Computed values

With r2SCAN+rVV10, we obtain for Pm-3m Sc3InN(100) on P-421m BaS3(001) a closest atomic contact across the interface of 2.44 Å and an interface dipole (ID) of -2.30 eV.

Calculations on Pt(111) on top of InBO₃(101̄1), fit 2 with r2SCAN+rVV10 yield a closest atomic contact across the interface of 2.12 Å and an interface dipole (ID) of 0.563 eV.

Calculations on P-6m2 WC(11-20) on Pnma SrCO3(001), fit 2 with r2SCAN+rVV10 yield a closest atomic contact across the interface of 2.19 Å and an interface dipole (ID) of 4.26 eV.

With r2SCAN+rVV10, we obtain for Cmcm Gd3NbO7(010) on I-4 Cu2ZnSnS4(001) a closest atomic contact across the interface of 1.67 Å.

Calculations on Al(100) on top of MgS(100) with r2SCAN+rVV10 yield a closest atomic contact across the interface of 2.52 Å and an interface dipole (ID) of 0.405 eV.

Calculations on Fm-3m Au(111) on I-42m Ag2BaGeS4(110), fit 3 with r2SCAN+rVV10 yield a closest atomic contact across the interface of 2.50 Å and an interface dipole (ID) of 0.827 eV.

Calculations on ScGe(010) on top of SrTiO₃(100) with r2SCAN+rVV10 yield a closest atomic contact across the interface of 2.38 Å and an interface dipole (ID) of -0.971 eV.

With r2SCAN+rVV10, we obtain for ScGe(010) on top of CuAlS₂(110) a closest atomic contact across the interface of 2.45 Å and an interface dipole (ID) of -1.92 eV.

Calculations on Ag(111) on top of AlF₃(011̄2) with r2SCAN+rVV10 yield a closest atomic contact across the interface of 2.56 Å and an interface dipole (ID) of -0.127 eV.

Calculations on hexagonal C(0001) on top of monoclinic Ga₂O₃(100) with r2SCAN+rVV10 yield a closest atomic contact across the interface of 3.14 Å and an interface dipole (ID) of -0.239 eV.

Calculations on TiSe₂(0001) on top of AlInAs₂(100) [zincblende (110)] with r2SCAN+rVV10 yield a closest atomic contact across the interface of 3.25 Å and an interface dipole (ID) of 0.255 eV.

Calculations on Pd₂B(110) on top of BaH₂(001) with r2SCAN+rVV10 yield a closest atomic contact across the interface of 1.76 Å and an interface dipole (ID) of 2.51 eV.

With r2SCAN+rVV10, we obtain for Cu(110) on top of Lu₂O₃(110) a closest atomic contact across the interface of 1.92 Å and an interface dipole (ID) of 2.10 eV.

With r2SCAN+rVV10, we obtain for Fd-3m YRh2(110) on P21/m ZrSe3(001) a closest atomic contact across the interface of 2.54 Å and an interface dipole (ID) of -0.802 eV.

Calculations on Pt(100) on top of CuCrO₂(11̄02) with r2SCAN+rVV10 yield a closest atomic contact across the interface of 2.13 Å and an interface dipole (ID) of 1.30 eV.

With r2SCAN+rVV10, we obtain for Fm-3m TaN(100) on Fm-3m ScN(100) a closest atomic contact across the interface of 2.17 Å and an interface dipole (ID) of 0.141 eV.

With r2SCAN+rVV10, we obtain for Ag(100) on top of Lu₂Si₂O₇(010), fit 2 a closest atomic contact across the interface of 2.43 Å and an interface dipole (ID) of 1.25 eV.

Calculations on Pnma Ni2Si(001) on C2/m SrBi2O4(100) with r2SCAN+rVV10 yield a closest atomic contact across the interface of 1.65 Å and an interface dipole (ID) of 2.76 eV.

Calculations on MoSi₂(001) on top of SrZrN₂(101̄4) with r2SCAN+rVV10 yield a closest atomic contact across the interface of 1.72 Å and an interface dipole (ID) of 2.26 eV.

With r2SCAN+rVV10, we obtain for LaSb(100) on top of ilmenite-type CaSnO₃(0001) a closest atomic contact across the interface of 2.56 Å and an interface dipole (ID) of 2.70 eV.

With r2SCAN+rVV10, we obtain for ZrH₂(101) on top of Ba₃P₄(010) a closest atomic contact across the interface of 2.25 Å and an interface dipole (ID) of 1.34 eV.

With r2SCAN+rVV10, we obtain for YZn(100) on top of BaCO₃(001), fit 2 a closest atomic contact across the interface of 2.09 Å and an interface dipole (ID) of 2.74 eV.

Calculations on Fd-3m C(111) on Pnma SrZnO2(001) with r2SCAN+rVV10 yield a closest atomic contact across the interface of 1.38 Å.

With r2SCAN+rVV10, we obtain for P63/mmc Zr(10-10) on I23 Bi12GeO20(100) a closest atomic contact across the interface of 1.93 Å and an interface dipole (ID) of -0.167 eV.

Calculations on Ni₂Si(001) on top of YOF(011̄2), fit 3 with r2SCAN+rVV10 yield a closest atomic contact across the interface of 1.69 Å and an interface dipole (ID) of 1.71 eV.

Calculations on Ag(100) on top of SnTe(100) with r2SCAN+rVV10 yield a closest atomic contact across the interface of 2.78 Å and an interface dipole (ID) of 0.190 eV.

With r2SCAN+rVV10, we obtain for ScGe₂(010) on top of MgCN₂(112̄0), fit 3 a closest atomic contact across the interface of 2.39 Å and an interface dipole (ID) of 0.696 eV.

Calculations on Ag(111) on top of CaMoO₄(101) with r2SCAN+rVV10 yield a closest atomic contact across the interface of 2.42 Å and an interface dipole (ID) of 0.936 eV.

With r2SCAN+rVV10, we obtain for ZrC(100) on top of Li₃Sb(111) a closest atomic contact across the interface of 2.06 Å and an interface dipole (ID) of 0.942 eV.

With r2SCAN+rVV10, we obtain for body-centered cubic W(100) on top of AgScO₂(011̄2) a closest atomic contact across the interface of 2.03 Å and an interface dipole (ID) of 0.731 eV.

Calculations on Ta(111) on top of BaTe₃(101), fit 2 with r2SCAN+rVV10 yield a closest atomic contact across the interface of 2.83 Å and an interface dipole (ID) of -0.247 eV.

Calculations on Ta₄AlC₃(0001) on top of rhombohedral Ga₂O₃(0001) with r2SCAN+rVV10 yield a closest atomic contact across the interface of 1.80 Å and an interface dipole (ID) of 0.727 eV.